| crystal | space group | case | functional | remark | result |
|---|---|---|---|---|---|
| activated complex in the gas-phase protolytic reaction between W(CH3)6 and HBr that yields W(CH3)5Br and CH4 | - | singlet path | ωB97X-D3(BJ) | - | abs(ν_imag) 178 1/cm; Hirshfeld fragment charge (first reactant) -0.05 e |
| abstraction reaction Ta(CH3O)5 + OH → Ta(CH3O)4(HCHO) + H2O in the gas phase | - | - | ωB97M-V//ωB97X-D3(BJ) | this method missed its lab check on transition metals' reaction enthalpies | enthalpy of reaction at 298 K -98.9 kJ mol⁻¹; molar Gibbs energy change on reaction at 100 °C and a pressure of 1 bar -103.7 kJ mol⁻¹; molar Gibbs energy change on reaction at 200 °C and a pressure of 1 bar -105.1 kJ mol⁻¹; molar Gibbs energy change on reaction at 300 °C and a pressure of 1 bar -106.6 kJ mol⁻¹; molar Gibbs energy change on reaction at 400 °C and a pressure of 1 bar -108.1 kJ mol⁻¹ |
| amorphous Ga2O3 (a-Ga2O3) | - | O atom (bonded to 3 Ga; 3.82 Å from the defect) at interstitial H (charge -1; as a hydroxyl; nearest metals Ga at 2.5 Å, Ga at 2.6 Å, Ga at 3.1 Å, Ga at 3.1 Å and Ga at 3.2 Å) | HSE06 on r²SCAN geometries | such values missed their lab check; a learned potential made the glass; metals trap two of the electrons; includes a lasting rearrangement of the glass | C_Q (e²qQ/h) of ¹⁷O 6.19 MHz |
| diamond (C) | - | Ag_C, net spin 2 μB at charge -1 and 1 μB at charge -2 | DD-r²SCAN | the spin is unsure; such values missed their lab check | vertical emission energy for radiative capture of an electron by the defect in charge state -1 0.89 eV; vertical photoionization energy for electron emission from charge state -2 1.13 eV; vertical emission energy for recombination of a valence band hole with the defect in charge state -2 4.46 eV; E_opt (vertical), hole photoionization to the valence band from charge -1 4.70 eV |
| a-In–Ga–Zn–O with cation ratio In:Ga:Zn = 5:1:6 | - | O atom (bonded to 1 In, 1 Ga and 1 Zn; 2.93 Å from the defect) at an O vacancy holding one H (charge +1; as H on metal; the missing O was bonded to 2 In and 1 Ga; nearest metals Ga at 1.8 Å, In at 2.5 Å, In at 2.5 Å, Zn at 3.2 Å and In at 3.6 Å) | r2SCAN | not checked against measurements; a learned potential made the glass; without the cell's charged background, about 0.2 eV higher per unit of positive charge; with the core hole its sign may differ | O 1s binding energy shift in the initial-state approximation, relative to the O mean in the pristine film -0.11 eV; initial-state O 1s core-level binding energy shift relative to the same atom in the defect-free structure 0.13 eV |
| tetragonal PbTiO3 | P4mm | Mn_i | r²SCAN with HSE06 band edges | a lower state may be missing; such peaks were too low in GaN | emission peak energy for radiative hole capture in charge state +2 1.18 eV |
| wurtzite AlN | - | Mg_Al–Zn_Al center, in its lowest form at each charge | HSE06 | not checked against measurements | P_min (q = 0), lowest principal value of the elastic dipole tensor P_ij (P > 0 for expansion) 8.4 eV; middle principal value of the elastic dipole tensor P_ij at q = 0 (positive = expands the crystal) 11.7 eV; elastic dipole tensor, max. principal value (q = 0, > 0 for expansion) 16.6 eV |
| reaction 5 MoOCl4(g) + 3 SiCl4(g) + 21 H2(g) -> Mo5Si3(s) + 32 HCl(g) + 5 H2O(g), per formula unit of Mo5Si3 | - | - | r²SCAN+rVV10//rev-vdW-DF2 | this method missed its lab check, putting depositions too far uphill | ΔE_el for the reaction 9.57 eV; reaction free energy ΔG(T = 200 °C, p_i = 1 bar for each gas) 3.98 eV; reaction free energy ΔG(T = 300 °C, p_i = 1 bar for each gas) 2.62 eV; reaction free energy ΔG(T = 400 °C, p_i = 1 bar for each gas) 1.30 eV |
| MoO2I2(ads) → MoOI2(ads) + O(ads) on Mo(110) at an O precoverage of 10.7 nm⁻² | - | 1.12 nm² cell | r²SCAN+rVV10//rev-vdW-DF2 | the same calculation in rev-vdW-DF2 missed its lab check on clean surfaces' barriers; the layer rearranges into a higher form than its reference, and a lower one may exist; it may split as it lands; the layer has a lower arrangement that the search missed; the barrier may be far too high, as the path may not begin at the reactant's lowest pose | activation energy from the adsorbed reactant 0.69 eV |
| wurtzite GaN | - | Mn_Ga–Si_Ga center, in its lowest form at each charge | DD-r²SCAN | not checked against measurements | defect relaxation volume in charge state +1 at E_F = E_VBM -3.4 Å3; relaxation volume in charge state +1 with the Fermi level at the conduction band minimum 2.7 Å3; slope of defect formation energy vs. (001) biaxial tensile strain, charge state +1, Fermi level at VBM 10 meV/%; dE_f/dε for uniaxial stress ∥ [100] (ε > 0 in tension, q = +1, E_F = E_VBM, min. over orientations) -21 meV/%; upper limit over orientations of the formation energy vs. tensile strain slope, uniaxial stress along [100], charge +1, Fermi energy at the valence band edge 15 meV/% |
| amorphous indium gallium oxide with an atomic In:Ga ratio of 1:1 | - | O atom (bonded to 3 In; 2.89 Å from the defect) at an O vacancy (charge +2; the missing O was bonded to 3 In and 1 Ga; nearest metals In at 2.4 Å, In at 2.5 Å, Ga at 2.7 Å, In at 2.7 Å and Ga at 3.2 Å) | r2SCAN | such values missed their lab check; a learned potential made the glass; the structure isn't a minimum in HSE06 | C_Q (e²qQ/h) of ¹⁷O 5.26 MHz; electric field gradient asymmetry parameter 0.45 |
| α-quartz GeO2 | P3121 | vacancy of Ge next to a vacancy of O, charge -2 | r2SCAN | such values missed their lab check; an unsure alignment | ΔE_B(O 1s) w.r.t. perfect bulk (initial-state approx., 1 atom, 6.4 Å from defect center) -1.65 eV; ΔE_B(O 1s) w.r.t. perfect bulk (initial-state approx., 1 atom, 6.8 Å from defect center) -1.54 eV |
| Cl in place of Si at the coincidence heterointerface of tetragonal MoSi2(110) and N-terminated 2H (wurtzite) AlN(000-1) | - | one solute atom per 0.71 nm², matched at 4:9 surface cells, rotated by 0.1°, AlN strained by -2.8% and -3.1% | r2SCAN | not checked against measurements; an idealized interface, with no sites tried inside the AlN; the conductor would break within itself first; the fracture surfaces are metastable; includes a transfer of charge that parted faces wouldn't have | free-surface segregation energy E_seg^FS (solute on the AlN fracture surface, referenced to a substitutional site in bulk MoSi2, negative if bound) -4.23 eV |
| Hf0.5Zr0.5O2 (polar orthorhombic, No. 29) doped with La and W on 6.25% and 3.12% of the cation sites respectively | - | stress-free, one quasi-random Zr15Hf14La2WO64 cell, single domain, axis 1 the long one and 3 along the polarization as counted from fluorite | PBEsol | not checked against measurements | e33 piezoelectric coefficient -1.62 C m⁻²; e31 piezoelectric coefficient -1.97 C m⁻²; e32 piezoelectric coefficient -1.62 C m⁻²; e15 piezoelectric coefficient -0.28 C m⁻²; e24 piezoelectric coefficient 0.69 C m⁻² |
| Cr at the Σ11 (113)[1-10] symmetric tilt grain boundary in fcc Ir | - | one solute atom per 0.86 nm² | r2SCAN | only its sign was checked against measurements | Δ(2γ_int) per solute atom in the Rice-Wang model, solute at its most stable site on either fracture surface (negative = embrittling) -0.15 eV; solute-induced change in work of separation, with the solute at its most stable site on either fracture surface -0.03 J/m2 |
| HfO2 (polar orthorhombic, No. 29) doped with Y and V on 6.25% and 6.25% of the cation sites respectively | - | stress-free, one quasi-random Hf28Y2V2O64 cell, uniform polarization reversal through the tetragonal structure | r2SCAN | the same calculation in r2SCAN+rVV10 missed its lab check; the tetragonal structure is distorted; real films switch at far lower fields | intrinsic coercive field from the maximum slope of the switching path, forward 9.9 MV/cm; intrinsic coercive field for backward switching, from the steepest slope of the energy path 13.4 MV/cm |